Simulation summary

solid Hf(C6H6NO)2(OiPr)2 (C6H6NO has SMILES Cc1cccc([O-])n1), molecular solid in P21/c, primitive cell of 8 formula units, assumed to pack like the corresponding titanium compound
functional: rev-vdW-DF2
density: 1.681 g/cm³
lattice constant along the unique axis: 13.371 Å

polar orthorhombic (Pca21) Hf0.5Zr0.5O2 with Zn on 6.25% of the cation sites and W on 6.25% of the cation sites, unstressed, disorder represented by a single Hf14Zr14Zn2W2O64 quasirandom cell
functional: r2SCAN+rVV10
density: 8.277 g/cm³
effective polar phonon frequency: 301 cm-1

solid Ce2(OtBu)8, molecular crystal, space group P21/c, Z = 2 in the primitive cell
functional: rev-vdW-DF2
density: 1.357 g/cm³
lattice constant along the unique axis: 21.308 Å
lowest optical phonon wavenumber at Γ: 15 cm-1

solid In(iPr-guan)2Cl, molecular solid in P21/c, primitive cell of 4 formula units, assumed to pack like the corresponding aluminum compound
functional: rev-vdW-DF2
density: 1.350 g/cm³
lattice constant along the unique axis: 9.834 Å